First-principles data

| Formula | Space group | System | Method | Ionisation energy [eV] |
|---|---|---|---|---|
| MgO2Zn | No. 160 | (11-20)-oriented surface, 9.7-Å-thick slab | PBE+D3(BJ) | 5.59 |
| Bi2Te2S | R-3m | sheet, 1 layer | PBE+D3 | 5.39 |
| HfS4Sn | No. 10 | 2D sheet, 1-layer | r2SCAN+D3(BJ) | 6.91 |
| MgS | No. 186 | (10-10)-oriented surface, 6.9-Å-thick slab | HSE06@PBE | 6.91 |